With PBE-D3, we obtain for B-substituted siliceous ferrierite containing 4 Ge and charge-balanced by Ag an energy released on binding CO of 113 kJ mol⁻¹, an energy released on binding CO2 of 46.9 kJ mol⁻¹, a volumetric mass density of 2.41 g/cm^3 and a pore-limiting diameter (PLD) of 3.2 Å.